Q: What does r2SCAN give for Mo2IrB6 (Cmcm, no. 63)?
A: The compression modulus is 307 GPa.

Q: What does r2SCAN+rVV10 give for TeSeO4 (Cc)?
A: The compression modulus is 38 GPa.

Q: What does r2SCAN+rVV10 give for Ba11AlAs9 (Iba2, no. 45)?
A: The compression modulus is 33 GPa.

Task: estimate the r2SCAN result for CaMnSiS4 (I222).
Answer: compression modulus 34 GPa

Task: estimate the r2SCAN result for FeThTe (F-43m, no. 216) (spin-restricted).
Answer: compression modulus 117 GPa

Task: estimate the r2SCAN result for MgTi3N4 (I4/mmm, no. 139).
Answer: compression modulus 267 GPa

Q: What does r2SCAN+rVV10 give for LiGeS2 (R-3m, no. 166)?
A: The compression modulus is 62 GPa.

Task: estimate the r2SCAN result for La3Ru8B6 (Fmmm).
Answer: compression modulus 198 GPa

Q: What does r2SCAN give for Ge4NbWN8 (Pmma)?
A: The compression modulus is 105 GPa.

Task: estimate the r2SCAN+U result for Mn2PtO6 (P-31m, no. 162).
Answer: compression modulus 251 GPa

Q: What does r2SCAN give for Cu3MoO6 (Pa-3, no. 205)?
A: The compression modulus is 128 GPa.

Q: What does r2SCAN give for Y2InB2 (P-6m2)?
A: The compression modulus is 91 GPa.

Task: estimate the r2SCAN result for FeRuSi2 (P21, no. 4).
Answer: compression modulus 202 GPa

Q: What does r2SCAN give for TiW2C3 (P63/mmc)?
A: The compression modulus is 356 GPa.

Task: estimate the r2SCAN result for ordered ScGa0.4Al2.6 (P4/m, no. 83).
Answer: compression modulus 94 GPa

Q: What does PBEsol give for Ga3Ge2As2 (Cm, no. 8)?
A: The compression modulus is 64 GPa.

Q: What does r2SCAN+U give for CdV2O6 (Pbcn)?
A: The compression modulus is 135 GPa.

Q: What does r2SCAN+U+rVV10 give for Na2WOF6 (Cm, no. 8)?
A: The compression modulus is 30 GPa.

Q: What does r2SCAN give for α-bismuth tetratitanate?
A: The compression modulus is 125 GPa.

Q: What does r2SCAN+rVV10 give for AgGaHfS4 (Imma, no. 74)?
A: The compression modulus is 86 GPa.

Task: estimate the r2SCAN result for Ru5Os4Ga3Al3Si9 (P-1, no. 2).
Answer: compression modulus 207 GPa

Q: What does r2SCAN give for Na2Ba3Zr(PO4)4 (P-3, no. 147)?
A: The compression modulus is 72 GPa.

Q: What does r2SCAN give for Pd12P2H5 (Pmm2, no. 25)?
A: The compression modulus is 174 GPa.

Q: What does r2SCAN give for Si3BAs5 (C2/m)?
A: The compression modulus is 34 GPa.